We ran LAK on r2SCAN geometries on an In atom (bonded to 5 O; 2.64 Å from the defect) at an O vacancy (charge 0; the missing O was bonded to 3 In and 1 Zn; nearest metals In at 1.7 Å, Zn at 1.7 Å, In at 2.3 Å, In at 2.6 Å and Ga at 3.6 Å) in InGaZnO$_4$ (amorphous) (remark: such values missed their lab check, which had only other elements; a learned potential made the glass) and found that its quadrupole coupling constant C_Q of ¹¹⁵In is 280 MHz.